OFR2 run on FeSn2 [#70], ferromagnetic (010) sheets with alternating magnetization finished: net spin moment = 0.00 μB/atom
DFT-PBEsol run on Ti17O47 [#10] finished: net spin moment = 0.41 μB/atom